DFT results

Within HSE06 at r2SCAN's lattice, a Be-for-Al substitution in corundum (aluminium oxide) (C3 geometry, q = +2) (remark: the ground state's spin is unsure) is found to have an average Be–O bond length over 3 bonds to the defect Be of 1.582 angstrom. Within PBEsol at r2SCAN's lattice, the complex formed by a S-for-O substitution and a Be-for-Ga substitution in monoclinic gallia (-1 charge state, Ga site with CN = 4 and O site with CN = 3, Cs symmetry) is found to have an average Be–O bond length over 3 bonds to the defect Be of 1.641 angstrom.